Simulation summary

* alpha-Al2O3 in R-3c, As on Al's site, charge -1, spin 1/2, about C3 symmetry: r²SCAN on HSE06 geometries total aluminum spin population 0.02 electrons, total arsenic spin population 0.64 electrons, total oxygen spin population 0.34 electrons
* diamond cubic Si in Fd-3m, Al on Si's site next to Pt on Si's site, charge 0, spin 1/2, about C1 symmetry: r²SCAN on HSE06 geometries total aluminum spin population 0.02 electrons, total platinum spin population 0.18 electrons, total silicon spin population 0.80 electrons